When neutral Cu on the Au site in AuCu3Zn4 (P4/mmm, no. 123) (32-atom cell) is calculated with AM05, the average DOS within approximately ±0.4 eV of the Fermi level is 0.254 states/eV per atom. When Cl incorporated on the P sublattice (6-fold site) in TiCo6P4 (P-6m2, no. 187) (1 in 12) is calculated with r²SCAN, the substitution energy E_sub is 2.90 eV.